DFT results

1. 1 ML H(fcc)/Ru(0001), C atom (in a molecule with no bond to the surface; bonded to 3 H and Si; one of 3 alike) of intact adsorbed SiMe3(NEt2), coverage 0.99 per nm²: r2SCAN ΔSCF on r2SCAN+rVV10 geometries (remark: not checked against measurements; at best metastable, as a reacted form is lower) initial-state part of the C 1s shift (relative to C bonded to 3 H and Si in gaseous SiMe3(NEt2), after adding the adsorbate-free surface's work function) 0.44 eV
2. amorphous HfO2 slab bearing 6.7 OH per square nanometer of surface, band of the Hf-O stretch of OH bonded to two Hf (one mode per cell) at the reacting site after the step O-H* + MoO2Cl2 → O-MoO2Cl* + HCl, 1.2 nm² cell: r2SCAN+rVV10 (remark: one small patch, and a learned potential made the glass; the product may have lower forms) mean length of the stretching bonds 2.121 Å, Cartesian force constant between the bond's two atoms (along the bond) 7.0 eV/Å²
3. N on O's site with added H near the interface of amorphous SiO2 on amorphous InGaZnO4, 3.0 Å into the amorphous InGaZnO4 from interface 1: TASK (remark: one site in one model; a metastable level in HSE06; the glass itself may hold the carrier; the passivant doesn't stay bonded at the defect; includes a wider rearrangement of the stack; the same calculation in HSE06 missed its lab check) transition level above valence band of amorphous InGaZnO4 (+2/+1) 0.69 eV
4. polar orthorhombic (Pca21) HfO2 with Y on 3.12% of the cation sites and P on 3.12% of the cation sites, stress-free, one quasi-random Hf30YPO64 cell, single domain, axis 1 the long one and 3 along the polarization as counted from fluorite: r²SCAN (remark: not checked against measurements) piezoelectric constant e33 -1.14 C/m², piezoelectric constant e31 -1.97 C/m², piezoelectric constant e32 -1.50 C/m², piezoelectric constant e15 -0.27 C/m², piezoelectric constant e24 0.61 C/m²
5. a-InZnO (In:Zn = 5:1), O atom (bonded to 3 In and 1 Zn; 3.29 Å from the defect) at an O vacancy (charge +2; the missing O was bonded to 4 In; nearest metals In at 2.3 Å, In at 2.7 Å, In at 2.7 Å, In at 2.8 Å and In at 3.4 Å): LAK on r2SCAN geometries (remark: such values missed their lab check; a learned potential made the glass) quadrupole coupling C_Q of ¹⁷O 3.31 MHz
6. amorphous InGaZnO_x (In/Ga/Zn molar ratio 5/1/6), O atom (bonded to 2 In and 1 Zn; 2.78 Å from the defect) at an O vacancy holding two H (charge 0; as one H on metal and a hydroxyl; the missing O was bonded to 2 In and 1 Ga; nearest metals Ga at 1.9 Å, In at 2.3 Å, In at 2.5 Å, Zn at 3.2 Å and Zn at 3.8 Å): r²SCAN (remark: not checked against measurements; a learned potential made the glass; it may ionize in a larger cell; with the core hole its sign may differ) initial-state O 1s binding-energy shift (relative to its element's mean in the defect-free film) 0.66 eV, initial-state O 1s binding-energy shift (relative to the same atom without the defect) 0.24 eV
7. a Si vacancy near the interface of Si2N2O on Si(001), 0.9 Å into the Si from interface 1, at a site bonded to 2 N + 2 Si: HSE (remark: one site in one model; this method missed its lab check) isotropic Si-29 hyperfine coupling of the atom with the most spin (charge state -3) -380.9 MHz
8. free-standing ZrO2 slab (parent phase: tetragonal P42/nmc, orientation: (101), cation layers: 6), indexed on a 3.6 × 3.6 × 5.2 Å cell, 1×2 cell, bare, doped with 2 La for Zr and 1 O vacancy per 91 Å² cell, dopants in the second cation layer: r2SCAN+rVV10 (remark: not checked against measurements; the k-mesh can miss a band edge) ionisation energy (face near the dopants) 6.47 eV, ionisation energy (far face) 7.32 eV, electron affinity (face near the dopants) 2.42 eV, electron affinity (far face) 3.27 eV, calculated band gap (counting any surface states) 4.0 eV
9. bare (0001) surface of hexagonal La2O3, band of the C-H stretch of CH3 bonded to N (the highest in wavenumber of 3 such; one mode per cell) at the reacting site after the step SiMe3(NMe2) → SiMe3* + NMe2*, 1.2 nm² cell: GGA-PBEsol (remark: the product may have lower forms) mean length of the stretching bonds 1.111 Å
10. Cu diffusion along the symmetrical [1-10] tilt boundary (Σ = 3, (111) boundary plane) in face-centred cubic Ir: r²SCAN (remark: this method missed its lab check) energy of the substitutional Cu above the most stable state of Cu there 0.00 eV, energy of the pair of substitutional Cu and a vacancy on Ir sites above the most stable state of Cu there 1.40 eV
11. amorphous In-Ga-Zn oxide (In:Ga:Zn = 2:1:3), O atom (neighbours Ga at 1.78 Å (which has 4 O), Zn at 1.88 Å (4 O), Zn at 1.97 Å (4 O)), defect-free, quenched sample 7: r²SCAN (remark: not checked against measurements; a learned potential made the glass) initial-state O 1s binding-energy shift (relative to its element's mean in the defect-free film) -0.44 eV
12. tetragonal GeO2, nickel atom occupying a germanium lattice site, net spin 0 μB at charge 0 and 1 μB at charge -1: HSE (remark: such values missed their lab check) emission width at 0 K (electron capture at charge 0) 0.64 eV